First-principles data

crystal  symmetry  theory  result
NiCo₃Si₈  Pm3̄m  r²SCAN  width of the photon-energy interval showing hyperbolic behaviour 0.00 eV; chroma in the L*a*b* color space 12; L* 61; redness (a*) -2; b* color value (+ yellow, − blue) -12; minimum ħω_p over polarizations 5.96 eV
GaSc₄Te₃  P2/c  r²SCAN+rVV10  width of the photon-energy interval showing hyperbolic behaviour 0.00 eV; chroma in the L*a*b* color space 5; L* 67; redness (a*) 2; b* color value (+ yellow, − blue) 5; minimum ħω_p over polarizations 2.67 eV
AlTi₂Si₃  Amm2  r²SCAN+rVV10  width of the photon-energy interval showing hyperbolic behaviour 0.00 eV; chroma in the L*a*b* color space 1; L* 76; redness (a*) 1; b* color value (+ yellow, − blue) -1; minimum ħω_p over polarizations 2.68 eV
La3AlO  Pm-3m  r²SCAN  width of the photon-energy interval showing hyperbolic behaviour 0.00 eV; chroma in the L*a*b* color space 3; L* 82.5; redness (a*) 3; b* color value (+ yellow, − blue) 0.0; minimum ħω_p over polarizations 3.85 eV
LuCo3Be2  P6/mmm  r²SCAN  width of the photon-energy interval showing hyperbolic behaviour 0.00 eV; chroma in the L*a*b* color space 5; L* 83; redness (a*) 0.00; b* color value (+ yellow, − blue) 5; minimum ħω_p over polarizations 3.63 eV
Bi₃Ga₄As  P4̄3m  r²SCAN+rVV10  width of the photon-energy interval showing hyperbolic behaviour 0.00 eV; chroma in the L*a*b* color space 1; L* 70; redness (a*) 0.00; b* color value (+ yellow, − blue) -1; fraction of incident solar radiation absorbed by a flat surface 56 %
Na2Sr2Cd15  R-3m  r²SCAN  width of the photon-energy interval showing hyperbolic behaviour 0.00 eV; chroma in the L*a*b* color space 1; L* 89.9; redness (a*) -1; b* color value (+ yellow, − blue) 1; minimum ħω_p over polarizations 4.53 eV
ScAlGe  Cmcm  r²SCAN  width of the photon-energy interval showing hyperbolic behaviour 0.00 eV; chroma in the L*a*b* color space 2; L* 78; redness (a*) 0.00; b* color value (+ yellow, − blue) 2; minimum ħω_p over polarizations 3.44 eV